Formula, Case, Method, Remark, Result
rutile-structured TiO2 with O-site co-substitution of 1 N and 1 F per 8-f.u. supercell, "lowest arrangement found, stress-free, space group Cm", r2SCAN+rVV10, not checked against measurements, mean bond length of Ti 1.951 Å; shortest bond of Ti 1.805 Å; effective coordination number of Ti 5.8; largest displacement of Ti from its ideal site 0.18 Å; largest displacement of O from its ideal site 0.04 Å; largest displacement of N from its ideal site 0.01 Å
rutile-structured TiO2 with Ti-site co-substitution of 1 Zn and 1 W per 8-f.u. supercell, "lowest arrangement found, stress-free, space group Cm", r2SCAN+rVV10, not checked against measurements; functionals give different space groups, mean bond length of Ti 1.943 Å; shortest bond of Ti 1.815 Å; effective coordination number of Ti 5.6; largest displacement of Ti from its ideal site 0.16 Å; mean bond length of W 1.902 Å; shortest bond of W 1.805 Å
Ruddlesden-Popper Sr2TiO4 with 1 La for Sr and 1 Na for Sr in 4 formula units, "lowest arrangement found, stress-free, space group Cm", r2SCAN+rVV10, not checked against measurements, mean bond length of Ti 1.936 Å; shortest bond of Ti 1.854 Å; effective coordination number of Ti 5.7; largest displacement of Ti from its ideal site 0.13 Å; largest displacement of O from its ideal site 0.19 Å
brookite TiO2 with 1 Al for Ti and 1 F for O in 16 formula units, "lowest arrangement found, stress-free, space group P1", r2SCAN+rVV10, not checked against measurements; the brookite cell's phonons weren't tested, mean bond length of Ti 1.939 Å; effective coordination number of Ti 5.7; mean bond length of Al 1.893 Å; effective coordination number of Al 6
"TiO2:B (α-PbO2 structure, 2 B_Ti and 1 V_O in the 12-f.u. cell)", "lowest arrangement found, stress-free, space group P1", r2SCAN+rVV10, not checked against measurements; the α-PbO2-type cell's phonons weren't tested, mean bond length of Ti 1.922 Å; effective coordination number of Ti 5.2; mean bond length of B 1.386 Å; effective coordination number of B 3
TiO2 in the brookite structure with substitution of 1 Ge for Ti per 16 f.u., "stress-free, space group P1", r2SCAN+rVV10, not checked against measurements; the brookite cell's phonons weren't tested, mean bond length of Ti 1.943 Å; effective coordination number of Ti 5.8; mean bond length of Ge 1.897 Å; effective coordination number of Ge 6
rutile TiO2 with 1 Ca_Ti and 2 H_i per 8-f.u. cell, "lowest arrangement found, stress-free, space group Cm", r2SCAN+rVV10, not checked against measurements, mean bond length of Ti 1.934 Å; shortest bond of Ti 1.850 Å; effective coordination number of Ti 5.3; largest displacement of Ti from its ideal site 0.31 Å; mean bond length of Ca 2.256 Å; shortest bond of Ca 2.205 Å
anatase TiO2 with 3 Ga_Ti + 1 Ga_i per 16 f.u., "lowest arrangement found, stress-free, space group P1", r2SCAN+rVV10, not checked against measurements, mean bond length of Ti 1.945 Å; shortest bond of Ti 1.810 Å; effective coordination number of Ti 5.8; largest displacement of Ti from its ideal site 0.18 Å; mean bond length of Ga 1.948 Å; shortest bond of Ga 1.891 Å
"TiO2:Y (α-PbO2 structure, 2 Y_Ti and 1 V_O in the 12-f.u. cell)", "lowest arrangement found, stress-free, space group P1", r2SCAN+rVV10, not checked against measurements; the α-PbO2-type cell is partly reconstructed; the α-PbO2-type cell's phonons weren't tested, mean bond length of Ti 1.919 Å; effective coordination number of Ti 5.1; mean bond length of Y 2.266 Å; effective coordination number of Y 6.3
rutile-type TiO2 with 4 substitutional F on the O sublattice and 1 vacancy on the Ti sublattice per 8-formula-unit cell, "lowest arrangement found, stress-free, space group C2/m", r2SCAN+rVV10, not checked against measurements, mean bond length of Ti 1.929 Å; shortest bond of Ti 1.783 Å; effective coordination number of Ti 5.6; largest displacement of Ti from its ideal site 0.17 Å; largest displacement of O from its ideal site 0.13 Å; largest displacement of F from its ideal site 0.21 Å
"TiO2:Zr (rutile, 1 Zr_Ti in 8 f.u.)", "(001) film at 0% biaxial strain, space group C2/m", r2SCAN+rVV10, not checked against measurements, mean bond length of Ti 1.953 Å; shortest bond of Ti 1.873 Å; effective coordination number of Ti 5.8; largest displacement of Ti from its ideal site 0.15 Å; mean bond length of Zr 2.072 Å; shortest bond of Zr 2.060 Å
rutile TiO2 with 1 Dy_Ti and 1 H_i per 8-f.u. cell, "lowest arrangement found, stress-free, space group P1", r2SCAN+rVV10, not checked against measurements, mean bond length of Ti 1.936 Å; shortest bond of Ti 1.843 Å; effective coordination number of Ti 5.4; largest displacement of Ti from its ideal site 0.28 Å; mean bond length of Dy 2.209 Å; shortest bond of Dy 2.176 Å
"TiO2:In (α-PbO2 structure, 2 In_Ti and 1 V_O in the 8-f.u. cell)", "lowest arrangement found, stress-free, space group P1", r2SCAN+rVV10, not checked against measurements; the α-PbO2-type cell is partly reconstructed; the α-PbO2-type cell's phonons weren't tested, mean bond length of Ti 1.924 Å; effective coordination number of Ti 5.2; mean bond length of In 2.196 Å; effective coordination number of In 6.3
anatase cell of 8 TiO2 units with 5 of its titanium atoms replaced by hafnium, "one quasi-random cell, stress-free, space group P2", r2SCAN+rVV10, not checked against measurements, mean bond length of Ti 1.966 Å; effective coordination number of Ti 5.9; mean bond length of Hf 2.064 Å; effective coordination number of Hf 5.9
rutile-structured TiO2 with Ti-site co-substitution of 1 Al and 1 Ta per 8-f.u. supercell, "lowest arrangement found, (110) film clamped to the lattice of SnO2, space group Cm", r2SCAN+rVV10, not checked against measurements; functionals give different space groups; for one orientation of the dopants, mean bond length of Ti 1.934 Å; shortest bond of Ti 1.770 Å; effective coordination number of Ti 4.7; largest displacement of Ti from its ideal site 0.41 Å; mean bond length of Al 1.971 Å; shortest bond of Al 1.900 Å
anatase cell of 8 TiO2 units with 5 of its titanium atoms replaced by zirconium, "one quasi-random cell, stress-free, space group P2", r2SCAN+rVV10, not checked against measurements, mean bond length of Ti 1.967 Å; effective coordination number of Ti 5.9; mean bond length of Zr 2.079 Å; effective coordination number of Zr 5.9
"TiO2:Ge (rutile, 1 Ge_Ti in 8 f.u.)", "stress-free, space group C2/m", r2SCAN+rVV10, not checked against measurements, mean bond length of Ti 1.950 Å; shortest bond of Ti 1.883 Å; effective coordination number of Ti 5.9; largest displacement of Ti from its ideal site 0.10 Å; mean bond length of Ge 1.904 Å; shortest bond of Ge 1.888 Å
"TiO2:Sn (rutile, 1 Sn_Ti in 8 f.u.)", "(001) film at +2% biaxial strain, space group P1", r2SCAN+rVV10, not checked against measurements, mean bond length of Ti 1.957 Å; shortest bond of Ti 1.873 Å; effective coordination number of Ti 5.7; largest displacement of Ti from its ideal site 0.19 Å; mean bond length of Sn 2.057 Å; shortest bond of Sn 2.048 Å
"Ti-site co-substituted α-PbO2-type TiO2 (1 Ga + 1 Ta, 16-f.u. cell)", "lowest arrangement found, stress-free, space group C2", r2SCAN+rVV10, not checked against measurements; the α-PbO2-type cell's phonons weren't tested, mean bond length of Ti 1.940 Å; effective coordination number of Ti 5.5; mean bond length of Ga 1.975 Å; effective coordination number of Ga 5.9; mean bond length of Ta 1.967 Å; effective coordination number of Ta 5.7
anatase polymorph of TiO2 with 1 O-site vacancy and substitution of 1 Ti by Zn per 8 formula units, "lowest arrangement found, stress-free, space group Cm", r2SCAN+rVV10, not checked against measurements, mean bond length of Ti 1.915 Å; shortest bond of Ti 1.766 Å; effective coordination number of Ti 5.4; largest displacement of Ti from its ideal site 0.33 Å; mean bond length of Zn 2.005 Å; shortest bond of Zn 1.922 Å
anatase-phase TiO2 with 1 Ti replaced by Al and 1 O replaced by Cl in a cell of 8 formula units, "lowest arrangement found, stress-free, space group P1", r2SCAN+rVV10, not checked against measurements, mean bond length of Ti 1.939 Å; effective coordination number of Ti 5.5; mean bond length of Al 1.897 Å; effective coordination number of Al 5.2
rutile-structured TiO2 with Ti-site co-substitution of 1 Al and 1 Ta per 16-f.u. supercell, "lowest arrangement found, stress-free, space group Fmmm", r2SCAN+rVV10, not checked against measurements, mean bond length of Ti 1.953 Å; shortest bond of Ti 1.896 Å; effective coordination number of Ti 5.9; largest displacement of Ti from its ideal site 0.10 Å; mean bond length of Ta 1.979 Å; shortest bond of Ta 1.971 Å
"TiO2/ZrO2 superlattice (rutile phase, (001) stacking)", "7 and 1 cation planes in turn, stress-free, space group Pmna", r2SCAN+rVV10, not checked against measurements, mean bond length of Ti 1.953 Å; shortest bond of Ti 1.873 Å; effective coordination number of Ti 5.8; largest displacement of Ti from its ideal site 0.16 Å; mean bond length of Zr 2.077 Å; shortest bond of Zr 2.067 Å
anatase TiO2 with 2 In for Ti and 1 O vacancy in 12 formula units, "lowest arrangement found, stress-free, space group P1", r2SCAN+rVV10, not checked against measurements, mean bond length of Ti 1.922 Å; effective coordination number of Ti 5.4; mean bond length of In 2.131 Å; effective coordination number of In 5.8
rutile TiO2 with 2 Sc for Ti and 1 Mo for Ti in 8 formula units, "lowest arrangement found, stress-free, space group Imm2", r2SCAN+rVV10, not checked against measurements, mean bond length of Ti 1.927 Å; shortest bond of Ti 1.803 Å; effective coordination number of Ti 5.3; largest displacement of Ti from its ideal site 0.28 Å; mean bond length of Mo 1.835 Å; shortest bond of Mo 1.768 Å
"Mg-substituted rutile TiO2 (8-f.u. supercell, 2 Mg_Ti, 2 oxygen vacancies)", "lowest arrangement found, stress-free, space group P1", r2SCAN+rVV10, not checked against measurements; the rutile cell is probably only metastable, mean bond length of Ti 1.893 Å; shortest bond of Ti 1.724 Å; effective coordination number of Ti 4.8; largest displacement of Ti from its ideal site 0.63 Å; mean bond length of Mg 2.032 Å; shortest bond of Mg 1.971 Å
rutile-type TiO2 with 2 substitutional Sc on the Ti sublattice and 1 vacancy on the O sublattice per 8-formula-unit cell, "lowest arrangement found, (101) film clamped to the lattice of IrO2, space group P1", r2SCAN+rVV10, not checked against measurements, mean bond length of Ti 1.904 Å; shortest bond of Ti 1.760 Å; effective coordination number of Ti 5.2; largest displacement of Ti from its ideal site 0.39 Å; mean bond length of Sc 2.083 Å; shortest bond of Sc 2.047 Å
rutile TiO2 with 1 Sr_Ti and 2 H_i per 16-f.u. cell, "lowest arrangement found, stress-free, space group P1", r2SCAN+rVV10, not checked against measurements; the rutile cell can't hold a distortion that may lower it, mean bond length of Ti 1.945 Å; shortest bond of Ti 1.798 Å; effective coordination number of Ti 5.5; largest displacement of Ti from its ideal site 0.28 Å; mean bond length of Sr 2.329 Å; shortest bond of Sr 2.297 Å
rutile TiO2 with 1 Be for Ti and 2 F for O in 8 formula units, "lowest arrangement found, stress-free, space group Cm", r2SCAN+rVV10, not checked against measurements, mean bond length of Ti 1.943 Å; shortest bond of Ti 1.819 Å; effective coordination number of Ti 5.8; largest displacement of Ti from its ideal site 0.12 Å; mean bond length of Be 1.567 Å; shortest bond of Be 1.539 Å
magnesium- and tantalum-doped TiO2 anatase (1 Mg and 2 Ta in place of titanium in 16 formula units), "lowest arrangement found, stress-free, space group P-4m2", r2SCAN+rVV10, not checked against measurements, mean bond length of Ti 1.947 Å; effective coordination number of Ti 5.9; mean bond length of Mg 2.021 Å; effective coordination number of Mg 5.7; mean bond length of Ta 1.969 Å; effective coordination number of Ta 5.9
α-PbO2-type TiO2 with 4 Ce for Ti in 8 formula units, "one quasi-random cell, stress-free, space group P1", r2SCAN+rVV10, not checked against measurements; the α-PbO2-type cell is probably only metastable; the α-PbO2-type cell is partly reconstructed; the α-PbO2-type cell's phonons weren't tested, mean bond length of Ti 1.941 Å; effective coordination number of Ti 5.1; mean bond length of Ce 2.276 Å; effective coordination number of Ce 6.5
anatase TiO2 with 2 B for Ti and 1 O vacancy in 8 formula units, "lowest arrangement found, stress-free, space group P1", r2SCAN+rVV10, not checked against measurements; the anatase cell is probably only metastable, mean bond length of Ti 1.917 Å; effective coordination number of Ti 5.3; mean bond length of B 1.368 Å; effective coordination number of B 2.9